First-principles data

| Crystal | Case | Theory | Remark | Quadrupole coupling eQVzz/h of ¹³⁷Ba [MHz] | Net spin on the atom (in its Voronoi cell) [electrons] |
|---|---|---|---|---|---|
| m-HfO2 | Ba(Hf)–Ba(Hf) complex, charge -1, spin 1/2, about C1 symmetry, nucleus: Ba with 9 O at 2.35 to 3.32 Å, part of the defect, 2.57 Å from the atom with the most spin | DD-PBE0 on HSE06 geometries | this charge is never the stable one | -103 | -0.003 |